First-principles data

Crystal	System	Method	Remark	Isotropic ³¹P hyperfine coupling constant [MHz]	Anisotropic part of the ³¹P hyperfine tensor, (A∥ − a_iso)/2 [MHz]
zincblende GaP	Ga-site Au (AuGa), charge +1, spin 3/2, about Td symmetry, nucleus: P with 4 Ga at 2.36 to 2.37 Å, 5.95 Å from the atom with the most spin, mean of 12 alike	PBEsol on HSE06 geometries	the ground state is unsure; a mean over unlike nuclei or directions; not a gapped ground state in this method; the isotropic part lacks core polarization; in a test radical the isotropic part was over 25% off the all-electron value	10.5	4.87